First-principles data

InSc2Zn3 (Fmmm, #69)
functional: r2SCAN
formation energy: -0.42 eV per atom

IrRh2Ti3 (P4/mmm, #123)
functional: r2SCAN
formation energy: -0.84 eV per atom